Within PET-OMat-S (machine-learned potential), Co2NiPt7Pd2 intermetallic in I4mm, No. 107 is found to have an elastic-constant Debye temperature TD of 284.6 K.

Within DFT-PBEsol, LaLiNaKI6 in R3, No. 146 is found to have an elastic-constant Debye temperature TD of 104.6 K.

Within DFT-PBEsol, the platinum bismuth selenide PtBi2Se in R-3m, No. 166 is found to have an elastic-constant Debye temperature TD of 159.1 K.

Within DFT-PBEsol, CaRhZn intermetallic in Pnma, No. 62 is found to have an elastic-constant Debye temperature TD of 276.8 K.

W4Os8Ga3Sn intermetallic in I4/mmm, No. 139 was studied in PET-OMAD-S (machine-learned potential), where its elastic-constant Debye temperature TD equals 306.1 K.

ScHfIrCo intermetallic in F-43m, No. 216 was studied in DFT-PBEsol, where its elastic-constant Debye temperature TD equals 311.4 K.

the yttrium silver silicide Y3Ag2Si4 in C2/m, No. 12 was studied in DFT-PBEsol, where its elastic-constant Debye temperature TD equals 397.5 K.

Within DFT-PBEsol, MgBe2Zn2S5 in R3m is found to have an elastic-constant Debye temperature TD of 412.4 K.

Within PET-MAD-S 1.6 (machine-learned potential), ordered BaScAuTe0.5Se2.5 in Pm, No. 6 is found to have an elastic-constant Debye temperature TD of 215.2 K.

Within DFT (r2SCAN), RuNi2Cu2Al5 in Amm2 is found to have an elastic-constant Debye temperature TD of 507.7 K.

Ca2Pt2Ge in Fdd2 was studied in DFT-PBEsol, where its elastic-constant Debye temperature TD equals 243.3 K.

V11Ru intermetallic in Immm, No. 71 was studied in DFT-PBEsol, where its elastic-constant Debye temperature TD equals 402.2 K.